compound	space group	system	theory	remark	result
ilmenite-type ZnGeO3	R-3	Cr substituting for Zn, 1 in 8	PBEsol+DMFT	-	largest lasting moment of a d shell in the paramagnet 3.868 μB; largest instantaneous moment of a d shell 3.914 μB
Ba2 Nb2 O7	Cmc2<sub>1</sub>	Zr<sub>Nb</sub> defect (6-fold site), 1 in every 8 substituted	HISS	-	computed gap between filled and empty levels 2.709 eV; net spin moment of the cell 1 μB; largest spin moment on one atom 0.581 μB
(110)-oriented Ag1 Pd2 V1 surface	P4/mmm	film thickness 5.9 Å	DFT-PBEsol	-	work function 4.71 eV
Ag1 Ca1 Cu4	I-4m2	-	SevenNet-0 (machine-learned potential)	-	volume 15.4 Å³ per atom
N3 Nb2 Ta1	P-3m1	Va<sub>N</sub>[0] defect (site 1 of 4), cell size N<sub>atoms</sub> = 48	DFT-HSE06	-	density of states within about 0.4 eV of the Fermi level 0.176 states/eV per atom
Ag1 Fe2 S3	Cmce	-	DFT-HSE06	-	density of states within about 0.4 eV of the Fermi level 0.210 states/eV per atom
O4 Sr1 Te1	I4<sub>1</sub>/a	Va<sub>Sr</sub>[0] defect, cell size N<sub>atoms</sub> = 24	DFT-r2SCAN	-	net spin moment of the cell 2 μB; largest spin moment on one atom 0.436 μB
(010)-oriented Al6 As5 P1 surface	Cm	film thickness 12.0 Å	DFT-PBEsol	-	computed band gap 0.94 eV
S2 Ta1 Te2 Zr1	P3m1	-	optB88-vdW	-	density of states within about 0.4 eV of the Fermi level 0.489 states/eV per atom
In7 P5 Sb2	R3m	Va<sub>In</sub>[0] defect (site 2 of 7), cell size N<sub>atoms</sub> = 42	DFT-PBEsol	doubtful: it relaxed to a cell whose proportions differ from the given one's by over 8%	net spin moment of the cell 0.333 μB; largest spin moment on one atom 0.069 μB
Mo4GaSe8	I-4m2	Te substituting for Se (3-fold site), 1 in 16	DFT-r2SCAN	doubtful: the cells may differ in a second way, such as a distortion that only some of them made, so their differences needn't come from the stated change	density of states within about 0.4 eV of the Fermi level 0.273 states/eV per atom; spin polarisation near the Fermi level -22.63 %; net spin moment of the cell 2 μB; largest spin moment on one atom 0.226 μB
Cu1 Mn1 Na1 Se2	Cm	Se<sub>Cu</sub>[0] defect, supercell size: 30 atoms, reference: pure elements	DFT-r2SCAN	doubtful: it includes the strain energy of another functional's geometry	defect formation energy 2.16 eV
Sr2PtNSb	P4/mmm	neutral N vacancy, 30-atom cell, from the pure elements	DFT-PBEsol	-	defect formation energy 2.27 eV
As2 Hf4 P1 Sb1	P-6m2	-	r2SCAN+rVV10	-	density of states within about 0.2 eV of the Fermi level 0.242 states/eV per atom
S3 Sc2 Zr1	P6<sub>3</sub>/mmc	Va<sub>S</sub>[0] defect (next to 3 Sc and 3 Zr), cell size N<sub>atoms</sub> = 36	OFR2	-	density of states within about 0.4 eV of the Fermi level 0.511 states/eV per atom
Ca1 Rh3 Sn2	P6mm	-	DFT-r2SCAN	-	lattice constant a 5.782 Å; lattice constant c 4.126 Å